TiCo7Ni (space group #44) by EAM (force field) -> G_VRH 58.93 GPa, E_VRH 158.0 GPa, highest Γ-point phonon frequency of the simulation cell 312.2 cm-1, energy relative to the composition-weighted average of TiNi8 and TiCo8 in their I4/mmm forms 0.706 meV per atom, Poisson's ratio (Voigt–Reuss–Hill average) 0.340, longitudinal sound speed in the polycrystalline material 5.469 km/s